Simulation summary

Task: estimate the r2SCAN+D3(BJ) result for the (100) surface of Ga<sub>2</sub>Al<sub>3</sub>O<sub>8</sub> (#12) (13.5 Å film).
Answer: work function Φ 7.07 eV

Task: estimate the r2SCAN meta-GGA result for a substitutional ruthenium impurity at the copper site in chalcopyrite-type CuPN<sub>2</sub> (25% Ru).
Answer: total magnetic moment per cell 1 Bohr magnetons and maximum atom-resolved spin moment 0.654 Bohr magnetons